Computed values

When a free pair of neutral germanium and cadmium atoms (lowest-energy electronic solution found, classical scattering integral over the repulsive part of the pair potential, energy as E_CM) is calculated with scalar-relativistic r²SCAN (remark: not checked against measurements), the cross section for momentum transfer at an energy of 100 eV is 4.48 Å², the cross section for momentum transfer at an energy of 300 eV is 2.90 Å², the cross section for momentum transfer at an energy of 1000 eV is 1.59 Å² and the cross section for momentum transfer at an energy of 3000 eV is 0.835 Å².
When a free pair of neutral scandium and mercury atoms (lowest-energy electronic solution found, classical scattering integral over the repulsive part of the pair potential, energy as E_CM) is calculated with scalar-relativistic PBE0 (remark: not checked against measurements), the cross section for momentum transfer at an energy of 100 eV is 4.63 Å², the cross section for momentum transfer at an energy of 300 eV is 2.86 Å², the cross section for momentum transfer at an energy of 1000 eV is 1.58 Å² and the cross section for momentum transfer at an energy of 3000 eV is 0.838 Å².
When a free pair of neutral carbon and molybdenum atoms (lowest-energy electronic solution found, classical scattering integral over the repulsive part of the pair potential, energy as E_CM) is calculated with scalar-relativistic LDA (remark: not checked against measurements), the cross section for momentum transfer at an energy of 100 eV is 2.36 Å², the cross section for momentum transfer at an energy of 300 eV is 1.43 Å², the cross section for momentum transfer at an energy of 1000 eV is 0.674 Å² and the cross section for momentum transfer at an energy of 3000 eV is 0.296 Å².
When an isolated pair of neutral Pd and Hg atoms (lowest electronic state found, classical scattering by the repulsive part of the potential, by centre-of-mass energy) is calculated with scalar-relativistic Hartree-Fock (remark: not checked against measurements), the cross section for momentum transfer at an energy of 100 eV is 5.73 Å², the cross section for momentum transfer at an energy of 300 eV is 3.69 Å², the cross section for momentum transfer at an energy of 1000 eV is 2.11 Å² and the cross section for momentum transfer at an energy of 3000 eV is 1.19 Å².
When a free pair of neutral chlorine and germanium atoms (lowest-energy electronic solution found, classical scattering integral over the repulsive part of the pair potential, energy as E_CM) is calculated with scalar-relativistic MP2 (remark: not checked against measurements), the cross section for momentum transfer at an energy of 100 eV is 3.52 Å², the cross section for momentum transfer at an energy of 300 eV is 2.03 Å² and the cross section for momentum transfer at an energy of 1000 eV is 1.03 Å².
When a free pair of neutral beryllium and sodium atoms (lowest-energy electronic solution found, classical scattering integral over the repulsive part of the pair potential, energy as E_CM) is calculated with scalar-relativistic Hartree-Fock (remark: not checked against measurements), the cross section for momentum transfer at an energy of 100 eV is 1.36 Å², the cross section for momentum transfer at an energy of 300 eV is 0.662 Å², the cross section for momentum transfer at an energy of 1000 eV is 0.222 Å² and the cross section for momentum transfer at an energy of 3000 eV is 0.0695 Å².
We ran scalar-relativistic Hartree-Fock on a free pair of neutral neon and selenium atoms (lowest-energy electronic solution found, classical scattering integral over the repulsive part of the pair potential, energy as E_CM) (remark: not checked against measurements) and found that its cross section for momentum transfer at an energy of 100 eV is 2.77 Å², its cross section for momentum transfer at an energy of 300 eV is 1.68 Å², its cross section for momentum transfer at an energy of 1000 eV is 0.811 Å² and its cross section for momentum transfer at an energy of 3000 eV is 0.366 Å².
When a free pair of neutral titanium and silver atoms (lowest-energy electronic solution found, classical scattering integral over the repulsive part of the pair potential, energy as E_CM) is calculated with scalar-relativistic r²SCAN (remark: not checked against measurements), the cross section for momentum transfer at an energy of 100 eV is 4.02 Å², the cross section for momentum transfer at an energy of 300 eV is 2.49 Å², the cross section for momentum transfer at an energy of 1000 eV is 1.38 Å² and the cross section for momentum transfer at an energy of 3000 eV is 0.709 Å².
We ran scalar-relativistic CCSD(T) on a free pair of neutral rubidium and niobium atoms (lowest-energy electronic solution found, classical scattering integral over the repulsive part of the pair potential, energy as E_CM) (remark: not checked against measurements; less sure, as one determinant describes the pair poorly) and found that its cross section for momentum transfer at an energy of 100 eV is 5.01 Å², its cross section for momentum transfer at an energy of 300 eV is 3.10 Å², its cross section for momentum transfer at an energy of 1000 eV is 1.63 Å² and its cross section for momentum transfer at an energy of 3000 eV is 0.847 Å².
We ran scalar-relativistic MP2 on a free pair of neutral vanadium and ruthenium atoms (lowest-energy electronic solution found, classical scattering integral over the repulsive part of the pair potential, energy as E_CM) (remark: not checked against measurements; less sure, as one determinant describes the pair poorly; far from CCSD(T), as second order isn't enough) and found that its cross section for momentum transfer at an energy of 100 eV is 3.50 Å², its cross section for momentum transfer at an energy of 300 eV is 2.33 Å², its cross section for momentum transfer at an energy of 1000 eV is 1.35 Å² and its cross section for momentum transfer at an energy of 3000 eV is 0.698 Å².
When a free pair of neutral lanthanum and tungsten atoms (lowest-energy electronic solution found, classical scattering integral over the repulsive part of the pair potential, energy as E_CM) is calculated with scalar-relativistic ωB97M-V (remark: not checked against measurements), the cross section for momentum transfer at an energy of 100 eV is 5.50 Å², the cross section for momentum transfer at an energy of 300 eV is 3.70 Å², the cross section for momentum transfer at an energy of 1000 eV is 2.17 Å² and the cross section for momentum transfer at an energy of 3000 eV is 1.23 Å².
We ran scalar-relativistic PBE0 on a free pair of neutral boron and titanium atoms (lowest-energy electronic solution found, classical scattering integral over the repulsive part of the pair potential, energy as E_CM) (remark: not checked against measurements) and found that its cross section for momentum transfer at an energy of 100 eV is 1.84 Å², its cross section for momentum transfer at an energy of 300 eV is 1.02 Å², its cross section for momentum transfer at an energy of 1000 eV is 0.419 Å² and its cross section for momentum transfer at an energy of 3000 eV is 0.163 Å².
We ran scalar-relativistic MP2 on a free pair of neutral chlorine and yttrium atoms (lowest-energy electronic solution found, classical scattering integral over the repulsive part of the pair potential, energy as E_CM) (remark: not checked against measurements; less sure, as one determinant describes the pair poorly) and found that its cross section for momentum transfer at an energy of 100 eV is 4.18 Å², its cross section for momentum transfer at an energy of 300 eV is 2.47 Å², its cross section for momentum transfer at an energy of 1000 eV is 1.19 Å² and its cross section for momentum transfer at an energy of 3000 eV is 0.569 Å².
When an isolated pair of neutral Ag and La atoms (lowest electronic state found, classical scattering by the repulsive part of the potential, by centre-of-mass energy) is calculated with scalar-relativistic r²SCAN (remark: not checked against measurements), the cross section for momentum transfer at an energy of 100 eV is 5.27 Å², the cross section for momentum transfer at an energy of 300 eV is 3.49 Å², the cross section for momentum transfer at an energy of 1000 eV is 2.03 Å² and the cross section for momentum transfer at an energy of 3000 eV is 1.10 Å².
When a free pair of neutral nitrogen and manganese atoms (lowest-energy electronic solution found, classical scattering integral over the repulsive part of the pair potential, energy as E_CM) is calculated with scalar-relativistic PBE0 (remark: not checked against measurements), the cross section for momentum transfer at an energy of 100 eV is 1.85 Å², the cross section for momentum transfer at an energy of 300 eV is 1.12 Å², the cross section for momentum transfer at an energy of 1000 eV is 0.538 Å² and the cross section for momentum transfer at an energy of 3000 eV is 0.222 Å².
We ran scalar-relativistic ωB97M-V on an isolated pair of neutral K and Mo atoms (lowest electronic state found, classical scattering by the repulsive part of the potential, by centre-of-mass energy) (remark: not checked against measurements) and found that its cross section for momentum transfer at an energy of 100 eV is 4.09 Å², its cross section for momentum transfer at an energy of 300 eV is 2.46 Å², its cross section for momentum transfer at an energy of 1000 eV is 1.28 Å² and its cross section for momentum transfer at an energy of 3000 eV is 0.622 Å².
We ran scalar-relativistic PBE0 on a free pair of neutral calcium and lutetium atoms (lowest-energy electronic solution found, classical scattering integral over the repulsive part of the pair potential, energy as E_CM) (remark: not checked against measurements) and found that its cross section for momentum transfer at an energy of 100 eV is 4.27 Å², its cross section for momentum transfer at an energy of 300 eV is 2.60 Å², its cross section for momentum transfer at an energy of 1000 eV is 1.41 Å² and its cross section for momentum transfer at an energy of 3000 eV is 0.739 Å².
When a free pair of neutral argon and cadmium atoms (lowest-energy electronic solution found, classical scattering integral over the repulsive part of the pair potential, energy as E_CM) is calculated with scalar-relativistic Hartree-Fock (remark: not checked against measurements; the basis may hold a barely bound electron too tightly), the cross section for momentum transfer at an energy of 3000 eV is 0.659 Å².
We ran scalar-relativistic r²SCAN on an isolated pair of neutral N and O atoms (lowest electronic state found, classical scattering by the repulsive part of the potential, by centre-of-mass energy) (remark: not checked against measurements) and found that its cross section for momentum transfer at an energy of 100 eV is 1.14 Å², its cross section for momentum transfer at an energy of 300 eV is 0.657 Å², its cross section for momentum transfer at an energy of 1000 eV is 0.264 Å² and its cross section for momentum transfer at an energy of 3000 eV is 0.0883 Å².
When an isolated pair of neutral P and Sr atoms (lowest electronic state found, classical scattering by the repulsive part of the potential, by centre-of-mass energy) is calculated with scalar-relativistic LDA (remark: not checked against measurements), the cross section for momentum transfer at an energy of 100 eV is 3.97 Å², the cross section for momentum transfer at an energy of 300 eV is 2.32 Å², the cross section for momentum transfer at an energy of 1000 eV is 1.10 Å² and the cross section for momentum transfer at an energy of 3000 eV is 0.519 Å².
We ran scalar-relativistic LDA on a free pair of neutral strontium and osmium atoms (lowest-energy electronic solution found, classical scattering integral over the repulsive part of the pair potential, energy as E_CM) (remark: not checked against measurements) and found that its cross section for momentum transfer at an energy of 100 eV is 4.81 Å², its cross section for momentum transfer at an energy of 300 eV is 3.22 Å², its cross section for momentum transfer at an energy of 1000 eV is 1.88 Å² and its cross section for momentum transfer at an energy of 3000 eV is 1.04 Å².
We ran scalar-relativistic ωB97M-V on an isolated pair of neutral Zn and Re atoms (lowest electronic state found, classical scattering by the repulsive part of the potential, by centre-of-mass energy) (remark: not checked against measurements) and found that its cross section for momentum transfer at an energy of 100 eV is 4.42 Å², its cross section for momentum transfer at an energy of 300 eV is 2.82 Å², its cross section for momentum transfer at an energy of 1000 eV is 1.62 Å² and its cross section for momentum transfer at an energy of 3000 eV is 0.916 Å².
We ran scalar-relativistic PBE0 on a free pair of neutral chromium and mercury atoms (lowest-energy electronic solution found, classical scattering integral over the repulsive part of the pair potential, energy as E_CM) (remark: not checked against measurements) and found that its cross section for momentum transfer at an energy of 100 eV is 4.68 Å², its cross section for momentum transfer at an energy of 300 eV is 2.87 Å², its cross section for momentum transfer at an energy of 1000 eV is 1.61 Å² and its cross section for momentum transfer at an energy of 3000 eV is 0.878 Å².
We ran scalar-relativistic PBE0 on an isolated pair of neutral Mg and Kr atoms (lowest electronic state found, classical scattering by the repulsive part of the potential, by centre-of-mass energy) (remark: not checked against measurements) and found that its cross section for momentum transfer at an energy of 100 eV is 3.60 Å², its cross section for momentum transfer at an energy of 300 eV is 1.95 Å², its cross section for momentum transfer at an energy of 1000 eV is 0.956 Å² and its cross section for momentum transfer at an energy of 3000 eV is 0.432 Å².
We ran scalar-relativistic Hartree-Fock on a free pair of neutral cobalt and tellurium atoms (lowest-energy electronic solution found, classical scattering integral over the repulsive part of the pair potential, energy as E_CM) (remark: not checked against measurements) and found that its cross section for momentum transfer at an energy of 100 eV is 4.54 Å², its cross section for momentum transfer at an energy of 300 eV is 2.84 Å², its cross section for momentum transfer at an energy of 1000 eV is 1.52 Å² and its cross section for momentum transfer at an energy of 3000 eV is 0.802 Å².
When a free pair of neutral antimony and platinum atoms (lowest-energy electronic solution found, classical scattering integral over the repulsive part of the pair potential, energy as E_CM) is calculated with scalar-relativistic LDA (remark: not checked against measurements), the cross section for momentum transfer at an energy of 100 eV is 5.61 Å², the cross section for momentum transfer at an energy of 300 eV is 3.76 Å², the cross section for momentum transfer at an energy of 1000 eV is 2.18 Å² and the cross section for momentum transfer at an energy of 3000 eV is 1.23 Å².
We ran scalar-relativistic MP2 on a free pair of neutral silicon and hafnium atoms (lowest-energy electronic solution found, classical scattering integral over the repulsive part of the pair potential, energy as E_CM) (remark: not checked against measurements; less sure, as one determinant describes the pair poorly) and found that its cross section for momentum transfer at an energy of 100 eV is 3.93 Å², its cross section for momentum transfer at an energy of 300 eV is 2.40 Å² and its cross section for momentum transfer at an energy of 1000 eV is 1.23 Å².
We ran scalar-relativistic r²SCAN on a free pair of neutral carbon and cesium atoms (lowest-energy electronic solution found, classical scattering integral over the repulsive part of the pair potential, energy as E_CM) (remark: not checked against measurements) and found that its cross section for momentum transfer at an energy of 100 eV is 3.15 Å², its cross section for momentum transfer at an energy of 300 eV is 1.75 Å², its cross section for momentum transfer at an energy of 1000 eV is 0.812 Å² and its cross section for momentum transfer at an energy of 3000 eV is 0.351 Å².
We ran scalar-relativistic PBE0 on a free pair of neutral scandium and bismuth atoms (lowest-energy electronic solution found, classical scattering integral over the repulsive part of the pair potential, energy as E_CM) (remark: not checked against measurements) and found that its cross section for momentum transfer at an energy of 100 eV is 5.14 Å², its cross section for momentum transfer at an energy of 300 eV is 3.11 Å², its cross section for momentum transfer at an energy of 1000 eV is 1.65 Å² and its cross section for momentum transfer at an energy of 3000 eV is 0.863 Å².
We ran scalar-relativistic MP2 on a free pair of neutral nickel and strontium atoms (lowest-energy electronic solution found, classical scattering integral over the repulsive part of the pair potential, energy as E_CM) (remark: not checked against measurements; far from CCSD(T), as second order isn't enough) and found that its cross section for momentum transfer at an energy of 100 eV is 3.67 Å², its cross section for momentum transfer at an energy of 300 eV is 2.36 Å², its cross section for momentum transfer at an energy of 1000 eV is 1.36 Å² and its cross section for momentum transfer at an energy of 3000 eV is 0.704 Å².
We ran scalar-relativistic LDA on a free pair of neutral phosphorus and antimony atoms (lowest-energy electronic solution found, classical scattering integral over the repulsive part of the pair potential, energy as E_CM) (remark: not checked against measurements) and found that its cross section for momentum transfer at an energy of 100 eV is 4.10 Å², its cross section for momentum transfer at an energy of 300 eV is 2.45 Å² and its cross section for momentum transfer at an energy of 1000 eV is 1.28 Å².
We ran scalar-relativistic r²SCAN on a free pair of neutral calcium and mercury atoms (lowest-energy electronic solution found, classical scattering integral over the repulsive part of the pair potential, energy as E_CM) (remark: not checked against measurements) and found that its cross section for momentum transfer at an energy of 100 eV is 4.64 Å², its cross section for momentum transfer at an energy of 300 eV is 2.85 Å², its cross section for momentum transfer at an energy of 1000 eV is 1.57 Å² and its cross section for momentum transfer at an energy of 3000 eV is 0.822 Å².